First-principles data

RPBE on r2SCAN geometries predicts that the recoil ejection of HfF from the surface of rearranged form of amorphous HfO2 with F, then modified (O replaced by 2 F: 3.3 per nm²) (kick along the outward normal to the group HfF as a whole, which has 1 Hf-O and 5 Hf-F bonds to the surface and whose Hf lies 2.21 Å below the highest atom, 1.19 nm² cell at 0 K) (remark: not checked against measurements; a learned potential made the glass) has a frozen-atom removal energy (to take neutral HfF far away with every atom frozen) of 18.87 eV.
RPBE//r2SCAN+rVV10 gives the reaction O-AlEt(OH)* + H2O → O-Al(OH)2* + C2H6 (co-reactant's ligand exchange; following O-H* + AlEt3 → O-AlEt2* + C2H6 and then O-AlEt2* + H2O → O-AlEt(OH)* + C2H6; the grafted Al is bonded to one O and one OH of the surface) on α-cristobalite SiO2(101) with 4.9 single silanols per nm² (1.63 nm² cell) (remark: not checked against measurements) a reaction energy (from the separated reactants to the separated products) of -1.58 eV, a reaction energy (from the separated reactants to the adsorbed products, before desorption) of -1.41 eV and a desorption energy of the gaseous product of -0.17 eV.